compound; symmetry; system; theory; remark; result
MoP; P-6m2, no. 187; free-standing (0001) nanofilm (thickness 0.8 nm), 5 atomic layers thick, Mo-terminated top and bottom, top side covered with 5.5 ordered F adatoms per nm², current in the [1-100] direction at 300 K; DFT-r2SCAN; not checked against measurements; "ballistic conductance per width (Fermi level shifted by -0.2 eV) 8.59 G₀/nm; ballistic conductance per width (Fermi level shifted by -0.1 eV) 7.11 G₀/nm; ballistic conductance per width (Fermi level shifted by +0.1 eV) 5.63 G₀/nm; ballistic conductance per width (Fermi level shifted by +0.2 eV) 5.14 G₀/nm"
CdZr; P4/nmm, no. 129; r²SCAN geometry; DFT-PBEsol; -; "product ρλ of resistivity and mean free path (constant mean free path, along a) 11.0 ×10⁻¹⁶ Ω m²; product ρλ of resistivity and mean free path (constant mean free path, along c) 21.8 ×10⁻¹⁶ Ω m²; product ρλ of resistivity and mean free path (constant mean free path, from the conductivity's mean over directions) 13.2 ×10⁻¹⁶ Ω m²"
amorphous InGaZnO4 of low density (5.53 g/cm³); -; "Zn atom (bonded to 5 O; 2.40 Å from the defect) at interstitial H (charge +1; as a hydroxyl; nearest metals Zn at 2.4 Å, Ga at 2.6 Å, Ga at 2.6 Å, In at 3.1 Å and Zn at 3.2 Å)"; LAK on r2SCAN geometries; "such values missed their lab check; a learned potential made the glass"; quadrupole coupling C_Q of ⁶⁷Zn -19.3 MHz
OsTaTe4; Pmn21, no. 31; crystal structure from r²SCAN, cell edges a, b, c in order of increasing length; r2SCAN + Boltzmann transport with a constant mean free path; "not checked against measurements; without dispersion, so weakly bound layers or chains may lie too far apart"; "transverse orbital magnetoresistance Δρ/ρ (averaged over three axes, with field times mean free path at 100 T nm) 2.3 %; transverse orbital magnetoresistance Δρ/ρ (averaged over three axes, with field times mean free path at 1000 T nm) 97 %; longitudinal orbital magnetoresistance Δρ/ρ (averaged over three axes, with field times mean free path at 100 T nm) 0.65 %; longitudinal orbital magnetoresistance Δρ/ρ (averaged over three axes, with field times mean free path at 1000 T nm) 13 %"
clean W(100) surface; -; one impact of a neutral 8 eV He atom, incident at 90° to the surface plane, undeflected path 1.45 Å from one W and 1.70 Å from a second, both in the topmost layer, target temperature 0 K, depth increasing inward from the highest host atom; r2SCAN molecular dynamics; one trajectory, not a mean; "distance from the projectile to its nearest atom (at 0.7 fs) 3.49 Å; distance from the projectile to its nearest atom (at 4 fs) 2.91 Å; distance from the projectile to its nearest atom (at 7.4 fs) 2.37 Å; distance from the projectile to its nearest atom (at 10.9 fs) 1.90 Å; distance from the projectile to its nearest atom (at 14.9 fs) 1.59 Å; distance from the projectile to its nearest atom (at 20.4 fs) 1.65 Å"
single Ga impurity atom in glassy SiOₓ with x = 1.5; -; energetically preferred site of each cell, arithmetic mean over cells; DD-PBE0 on r2SCAN geometries; "not checked against measurements; the glass is a bond-switching model"; transition level above valence band (+1/0) 3.54 eV
HF(a) + O(a) → OH(a) + F(a) on Ru(0001); -; -; harmonic transition-state theory on r2SCAN+rVV10//rev-vdW-DF2; the same calculation in rev-vdW-DF2 missed its lab check on barriers; "log10 of the forward rate constant in s⁻¹ (200 °C, per site at unit coverages) 10.7; log10 of the forward rate constant in s⁻¹ (300 °C, per site at unit coverages) 10.8; log10 of the forward rate constant in s⁻¹ (400 °C, per site at unit coverages) 10.9; log10 of the backward rate constant in s⁻¹ (300 °C, per site at unit coverages) 10.7"
AlH2Br* on Mo(110); -; -; rev-vdW-DF2; "this method missed its lab check on binding energies; some starts fell apart, so it may be short-lived"; "harmonic free energy of adsorption at 10 Pa (200 °C) -1.85 eV; harmonic free energy of adsorption at 10 Pa (300 °C) -1.59 eV; harmonic free energy of adsorption at 10 Pa (400 °C) -1.34 eV"
β-Si3N4(0001) with 6.0 NH2/nm² and 6.0 NH/nm²; -; "band of the umbrella of CH3 bonded to N (mixed with the antisymmetric deformation of CH3 bonded to N; 4 modes per cell) at the reacting site after the step N-H* + SiMe2(NMe2)2 → N-SiMe(NMe2)2* + CH4, 1.5 nm² per periodic cell"; rev-vdW-DF2; "not checked against measurements; the product may have lower forms"; infrared intensity (per cell, field normal to the surface) 2.4 km/mol
the gas-phase dissociative ionization e⁻ + InCl3(NH3) → InCl2(NH3) + Cl⁺ + 2 e⁻; -; -; ωB97M-V//ωB97X-D3(BJ); not checked against measurements; thermochemical threshold energy at 0 K 17.01 eV
AlCl4(ads) on Al3Sc(111) with Al/Sc termination; -; -; rev-vdW-DF2; "this method missed its lab check; some starts fell apart, so it may be short-lived"; formation energy (against Al(s), HCl(g) and H2(g)) -5.92 eV
the gas-phase dissociative ionization e⁻ + RhCp(C2Me2)(CO) → RhCp(CO) + MeC≡CMe⁺ + 2 e⁻; -; C2Me2: 2-butyne; ωB97M-V//ωB97X-D3(BJ); "not checked against measurements; a ground state's spin is unsure"; thermochemical threshold energy at 0 K 10.97 eV
amorphous InGaZnO_x (In/Ga/Zn molar ratio 1/3/6); -; O atom (neighbours Ga at 1.82 Å (which has 4 O), Zn at 1.97 Å (5 O), In at 2.03 Å (6 O)), defect-free, melt-quenched sample 4, broadened by 1 eV, energy scale aligned to the experimental peak of ZnO; LAK with a full core hole on r2SCAN geometries; "such values missed their lab check; a learned potential made the glass"; "onset of the O K-edge absorption (where the cross-section reaches 0.25 Mb) 531.89 eV; centroid of the O K-edge absorption (over 528 to 548 eV) 538.62 eV; peak energy of the O K-edge absorption (1st of 2 peaks) 534.0 eV; peak energy of the O K-edge absorption (2nd of 2 peaks) 536.4 eV"
c-BN; -; carbon–vacancy defect pair (C(B)–v(B)), most stable configuration of each charge state; DD-r2SCAN; not checked against measurements; "lowest principal value of the elastic dipole (positive if it expands the crystal) (charge -1, Fermi level at the valence band top) -5.3 eV; middle principal value of the elastic dipole (positive if it expands the crystal) (charge -1, Fermi level at the valence band top) 3.5 eV; highest principal value of the elastic dipole (positive if it expands the crystal) (charge -1, Fermi level at the valence band top) 4.7 eV"
Si(100)-(2×1)-H with singly H-terminated dimer atoms; -; reaction Si-H* + AlEt3 → Si-AlEt2* + C2H6 (ligand exchange on a hydrogen-ended surface), in-plane supercell area 1.18 nm²; ωB97M-V//r2SCAN+rVV10 with a CCSD(T) cluster correction; not checked against measurements; "activation barrier (from the adsorbed state) 1.08 eV; transition-state energy (relative to the separated reactants) 0.30 eV; reverse barrier (from the adsorbed products) 1.55 eV; overall barrier (largest rise from any state to a later one, desorption included) 1.08 eV"
In-Zn-O in the amorphous phase (In:Zn at. ratio 2:1); -; "In atom (bonded to 5 O and 1 H; to 6 O without the defect; 1.84 Å from the defect) at an O vacancy holding one H (charge +1; as H on metal; the missing O was bonded to 3 In and 1 Zn; nearest metals Zn at 2.2 Å, In at 2.2 Å, In at 2.3 Å, In at 2.3 Å and Zn at 3.4 Å)"; DFT-r2SCAN; "not checked against measurements; a learned potential made the glass; without the cell's charged background, about 0.2 eV higher per unit of positive charge; with the core hole its sign may differ"; "initial-state In 1s binding-energy shift (relative to its element's mean in the defect-free film) 0.36 eV; initial-state In 1s binding-energy shift (relative to the same atom without the defect) 0.30 eV"
wurtzite AlN with La on 8.33% of the cation sites; -; (0001) film at -3% biaxial strain, one quasi-random Al44La4N48 cell, single domain; DFT-r2SCAN; not checked against measurements; "elastic constant C11 378 GPa; elastic constant C12 174 GPa; elastic constant C13 116 GPa; elastic constant C33 396 GPa; elastic constant C44 87 GPa"
In3Au3Sr; Pmmn, no. 59; crystal structure from r²SCAN, cell edges a, b, c in order of increasing length; PBEsol + Boltzmann transport with a constant relaxation time; "the same calculation in r2SCAN missed its lab check on Hall coefficients for a constant mean free path; a component's sign depends on the scattering that is assumed"; "ordinary weak-field Hall coefficient at 295 K (negative if electron-like) (field along a) 3.91 ×10⁻¹⁰ m³/C; ordinary weak-field Hall coefficient at 295 K (negative if electron-like) (field along b) 1.12 ×10⁻¹⁰ m³/C; ordinary weak-field Hall coefficient at 295 K (negative if electron-like) (field along c) -0.375 ×10⁻¹⁰ m³/C; ordinary weak-field Hall coefficient at 295 K (negative if electron-like) (averaged over directions) 1.55 ×10⁻¹⁰ m³/C"
pristine Cu2O(111); -; ordered monolayer of the phosphonic acid C12H24F3O3P (R-PO(OH)2 → RPO3H* + H*, R = 12,12,12-trifluorododecyl, H* on a surface anion); rev-vdW-DF2; "not checked against measurements; a non-stoichiometric surface may be more stable; a small difference, which magnifies errors; at one density or more, includes a rearrangement of the surface; at one density or more, a proton has passed between the heads, so the equation gives their average form"; reaction energy per added molecule (on going from 2.15 to 3.23 per nm², negative if favourable) -3.1 eV
gaseous Ga(NEt2)2; -; name: bis(diethylamido)gallium; ωB97X-D3(BJ); -; zero-point energy 7.578 eV
unsupported 3-cation-layer (010) slab cleaved from ferroelectric o-Hf0.5Zr0.5O2 (Pca21); -; bare faces, alternately stacked Hf and Zr planes, polar direction parallel to c; r2SCAN+rVV10; "not checked against measurements; it may have no barrier to the lower form; only metastable; the k-mesh can miss a band edge"; "ionisation energy (face with the higher vacuum level) 7.33 eV; ionisation energy (face with the lower vacuum level) 7.18 eV; electron affinity (face with the higher vacuum level) 3.69 eV; electron affinity (face with the lower vacuum level) 3.55 eV; computed band gap (counting any surface states) 3.63 eV"
Cl on O's site in amorphous In-Ga oxide (In:Ga = 1:1); -; mean over sites, Fermi level at the conduction band minimum, against ½Cl2 and ½O2; DFT-r2SCAN; "a learned potential made the glass; not checked against measurements; some of its traps are shallow in r2SCAN, and may ionise in a larger cell"; formation energy (charge -1) 3.74 eV
bond scission in adsorbed SiN(CH3)2 yielding N(CH3)2* + Si* on the Co/Si termination of CoSi(100); -; -; r2SCAN+rVV10//rev-vdW-DF2; "not checked against measurements; the slab's lower magnetic state isn't used"; reaction energy (each species adsorbed separately) -0.23 eV
Sn-O bond breaking (Sn-oxo resist model cluster: Sn(OH)3-OSn(OH)2CH3, reagent: H3PO4, solvent: water); -; plus 3 explicit H2O, etchant conc. 1 M, route beginning with attachment of the incoming group to the metal; ωB97M-V/SMD//B3LYP-D4; "this method missed its lab check; the change with temperature is unreliable; rough, as its top isn't a saddle; the metal has fewer neighbors than in many solids, so may react far more easily than its film; the metal may hold too few waters; ωB97M-V's barriers on metals are below measured ones; forms with a further bridge, which can be much lower, were left out"; "Gibbs energy barrier at 80 °C (largest rise from the reactants or any minimum reached first) 52.6 kJ/mol; log10 of the Eyring rate per bond in s⁻¹ (80 °C, 1 mol/L of etchant) 5.1; Gibbs energy barrier at 160 °C (largest rise from the reactants or any minimum reached first) 53.4 kJ/mol; log10 of the Eyring rate per bond in s⁻¹ (160 °C, 1 mol/L of etchant) 6.5"
GaN; -; silicon–vacancy defect pair (Si(Ga)–v(Ga)), charge +1, spin 3/2, about C1 symmetry, nucleus: Ga with 4 N at 1.92 to 1.98 Å, 4.75 Å from the atom with the most spin; PBEsol on HSE06 geometries; "a state with opposed spins is lower; the ground state is unsure; the isotropic part lacks core polarization"; "isotropic ⁶⁹Ga hyperfine coupling a -29.8 MHz; axial ⁶⁹Ga hyperfine coupling b (A∥ = a + 2b) 0.41 MHz"
a-Si2N2O surface model with a mixed termination of NH2 at 1.7/nm², OH at 3.4/nm² and NH at 3.4/nm²; -; "band of the bend of OH bonded to Si (mixed with the rock of NH2 bonded to Si; the 3rd highest in wavenumber of 3 such; one mode per cell), 1.2 nm² per periodic cell"; DFT-PBEsol; "not checked against measurements; one small patch, and a learned potential made the glass"; infrared intensity (per cell, field normal to the surface) 23 km/mol
gas-phase reaction MoF6 + SiH3NHSiH3 → Mo(N(SiH3)2)F5 + HF; -; "second reactant: a molecular model of an imide bridge; surface modeled: silicon nitride"; r2SCAN-D4//ωB97X-D3(BJ); not checked against measurements; reaction enthalpy at 298 K 33.3 kJ/mol
CdH + H channel of gas-phase CdH2 dissociation; -; -; r2SCAN-D4//ωB97X-D3(BJ); not checked against measurements; bond dissociation energy at 0 K 2.96 eV
Rh; Fm-3m, no. 225; niobium replacing rhodium at the intrinsic stacking fault on the (111) plane; RPBE on r2SCAN geometries; not checked against measurements; segregation energy (on the site nearest the fault plane, negative if bound) -0.165 eV
AlN; -; carbon on the nitrogen site (C(N)), charge +2, spin 1/2, about Cs symmetry, nucleus: N with 4 Al at 1.84 to 1.91 Å, 3.16 Å from the atom with the most spin, mean of 2 alike; DFT-HSE06; "this charge is never the stable one; the ground state is unsure"; "isotropic ¹⁴N hyperfine coupling a 5.79 MHz; axial ¹⁴N hyperfine coupling b (A∥ = a + 2b) 2.33 MHz; net spin on the atom (in its Voronoi cell) 0.042 electrons; net s spin on the atom (in its PAW sphere) 0.003 electrons; net p spin on the atom (in its PAW sphere) 0.030 electrons"
clean Cu(111) surface; -; "tetrakis(dimethylamido)hafnium adsorbed on a full inhibitor layer of 3-hexyne (bound by hexyne → C6H9* + ½ H2; 2.7 per nm²), less one molecule per cell,, 1.48 nm² surface unit cell, gas-phase pressure of 10 Pa"; transition-state theory on rev-vdW-DF2//r2SCAN+rVV10; "not checked against measurements; with estimated vibrations"; log10 of the equilibrium fractional coverage by the intact molecule, ignoring reactions (250 °C) -8.8
sphalerite-structure GaN:Y (33.3 at.% of cations); -; cell and ions relaxed to zero stress, single Ga32Y16N48 SQS cell; r2SCAN+rVV10; not checked against measurements; energy relative to the wurtzite phase 72.4 meV per formula unit